First-principles data

* ThSnS3 in P21/m, no. 11: LDA computed smallest direct gap 0.901 eV
* Fe6PtPd in Fm-3m, no. 225: PBEsol lattice constant a 7.341 Å, density 10.69 g/cm³, mean distance to the nearest neighbour 2.595 Å, shortest distance from Pd to its first shell of neighbours 2.595 Å, longest distance from Pd to its first shell of neighbours 2.595 Å